DFT results

formula & symmetry & method & cell volume per atom [Å3/atom] \\
\hline
monoclinic Sr$_2$GeS$_3$ & C2/c & MACE-MPA-0 (machine-learned potential) & 26 \\